HSE06 (relaxed in HSE06) run on O-vacancy defect in an a-In-W-O film composition of In:W = 5:1 (atomic), mean value over the sites (remark: a learned potential made the glass; probably too shallow; leaves out levels buried in the valence band, so may be too shallow) finished: filled KS defect level referenced to the conduction-band minimum, charge 0 = -1.66 eV
r²SCAN run on additional rhodium atom in the amorphous Ga2O3 matrix, net charge -1, mean of per-cell minimum-energy sites (remark: a learned potential made the glass; charge or spin leaves the guest in some cells) finished: Bader charge on the Rh atom = 0.33 e, total spin magnetic moment = 0.0 Bohr magnetons
harmonic transition-state theory on RPBE//rev-vdW-DF2 run on reaction Rh(Me-amd)(CO)2* → Rh(Me-amd)(CO)* + CO* on Rh(111) precovered with 5.1 C2H5 per nm², 1.57 nm² cell, Me-amd: N,N'-dimethylacetamidinate (remark: any barrier to entering the layer is left out; may be too fast, as any rise to the separated fragments isn't counted) finished: log10(reaction probability per collision from the gas) at 300 °C, site blocking by the layer ignored = -24.1
r2SCAN+rVV10 run on α-cristobalite SiO2(101) with 4.9 single silanols per nm², reaction O-Mo(NtBu)2(NMe2)* → O-Mo(NtBu)(NMe2)(NH)* + Me2C=CH2 (alkene elimination; following O-H* + Mo(NtBu)2(NMe2)2 → O-Mo(NtBu)2(NMe2)* + HNMe2; the grafted Mo is bonded to one O of the surface), 1.63 nm² cell (remark: not checked against measurements; a lower path may exist; the path ends above the lowest product, and the step's own rise may be far lower) finished: energetic span δE, max(E_j − E_i) with state j after state i, desorption included = 2.24 eV
LAK on r2SCAN geometries run on amorphous 3:1:1 indium-gallium-zinc oxide, O atom (bonded to 3 In; to 4 In without the defect; 2.44 Å from the defect) at an O vacancy with one H 2.8 Å away (charge -1; as H on metal; the missing O was bonded to 3 In and 1 Ga; the metals nearest to the vacant site are Ga at 1.4 Å, In at 2.0 Å, In at 2.5 Å, In at 3.6 Å and Ga at 3.9 Å) (remark: such values missed their lab check; a learned potential made the glass; metals trap two of the electrons, and in HSE06 such forms are almost never as stable as charge +1) finished: C_Q(¹⁷O) = 1.87 MHz
HSE06 on r2SCAN+rVV10 geometries run on 2L In2S3 (α-In2Se3 type, fourfold sides inward, AcBbA BcCaB), +2% equibiaxial strain, bottom-up stacking notation, uppercase anions (remark: not checked against measurements; a layer's own planes slip at some shifts, so it may keep its form only by symmetry) finished: electrostatic potential offset Δφ of the upper layer relative to the lower (averaged over atomic positions) = 41.1 mV
r2SCAN+rVV10 run on Pca2_1 Hf0.5Zr0.5O2:(La,Ti) with 12.5% La and 6.25% Ti on the cation sublattice and 3.12% charge-compensating V_O on the O sublattice, unstressed, disorder represented by a single Hf13Zr13La4Ti2O62 quasirandom cell finished: orientationally averaged static dielectric constant, clamped cell = 26.1, static dielectric tensor component ε_11 at fixed strain, with 1 along the long axis a = 22.2, static dielectric constant along b at fixed strain = 25.5, static dielectric constant along the polar c axis at fixed strain = 30.6
ωB97X-D3(BJ) run on the transition state of the gas-phase protolysis Ta(CH3)3Cl2 + CH3SH → Ta(CH3S)(CH3)2Cl2 + CH4, singlet path finished: imag. freq. (abs. value) = 996 cm⁻¹, tantalum–hydrogen interatomic distance for the additional bond joining the reactants = 2.10 Å, Mayer bond order of the additional Ta–H bond between the two reactants = 0.12, Hirshfeld partial charge summed over the first reactant's atoms = -0.10 e
r2SCAN+rVV10 run on Pca2_1 Hf0.5Zr0.5O2(001) ferroelectric capacitor with RuAl(110) top and bottom electrodes in short circuit, 8 cation planes thick, ordered alloy, CsCl-type RuAl strained to fit the film, abrupt single-domain model, polarization counted from cubic fluorite, with 1 O removed for each outermost cation at its top interface (remark: not checked against measurements) finished: average electron barrier of the two contacts, poled up minus poled down = -0.76 eV, energy of the up-polarized state relative to the down-polarized state = 0.46 J/m2, top-electrode voltage that equalises the energies of the two polarisation states (to first order) = -0.47 V
RPBE//r2SCAN+rVV10 run on hydroxylated (010) surface of β-Ga2O3 with terminal and bridging OH densities of 5.8 and 5.8 nm⁻², respectively, reaction O-H* + GaMe2(OiPr) → O-GaMe(OiPr)* + CH4 (first ligand exchange), in-plane supercell area 1.37 nm² (remark: not checked against measurements; other bonds change too) finished: E(adsorbed products) − E(separated reactants), before desorption = -0.83 eV
r²SCAN run on a-InZnO (In:Zn = 1:2), In atom (bonded to 6 O; 3.26 Å from the defect) at interstitial H (charge -1; as H on metal; nearest metals Zn at 1.6 Å, In at 1.8 Å, Zn at 2.4 Å, Zn at 2.9 Å and Zn at 3.1 Å) (remark: not checked against measurements; a learned potential made the glass; usually not the lowest form at this charge; without the cell's charged background, about 0.2 eV higher per unit of positive charge; with the core hole its sign may differ) finished: In 1s binding energy shift without final-state effects, relative to the In average in the defect-free film = -0.26 eV, initial-state In 1s core-level binding energy shift relative to the same atom in the defect-free structure = -0.07 eV
ωB97M-V//ωB97X-D3(BJ) run on gas-phase dissociative ionization e⁻ + Ni(NMe2)2 → Ni(NMe2) + NMe2⁺ (rearranged) + 2 e⁻ (remark: not checked against measurements; a ground state's spin is unsure) finished: thermodynamic threshold energy at 0 K = 8.56 eV
harmonic transition-state theory on RPBE//rev-vdW-DF2 run on the reaction SiH2Cl2* → SiH2Cl* + Cl* on Co/Si-terminated CoSi2(110) (remark: it probably has a faster way to split) finished: log10(k_rev/s⁻¹) at 300 °C, per site at unit coverages = 0.9, log₁₀ of the surface reaction probability per collision from the gas phase at 300 °C = -12.2
r2SCAN on HSE06 geometries run on diamond (carbon), point defect Mo_{C}, charge -1, spin 1/2, about D2d symmetry, nucleus: Mo with 12 C at 1.86 to 2.59 Å, part of the defect and with the most spin finished: net unpaired spin inside the atomic Voronoi polyhedron = 0.717 electrons
r2SCAN+rVV10//rev-vdW-DF2 run on reaction Pt(MeCp)* + O* → Pt(cyclo[C(CH2)CHCHCHCH])* + OH* on Pt(111) (remark: this method puts whole depositions too far uphill; an adsorbate's ring lies on the surface, and has nearly left its metal) finished: energy change of the surface reaction, each species adsorbed on its own = -0.20 eV
rev-vdW-DF2//r2SCAN+rVV10 run on initially bare tetragonal SrTiO3(001), TiO2-ended, after replacing 14.9 O per nm² by S, 1.21 nm² slab cell (remark: a rebuilt layer, which a real surface needn't reach) finished: surface-modification-induced change in vacuum level relative to the electrostatic potential at the slab center = 1.10 eV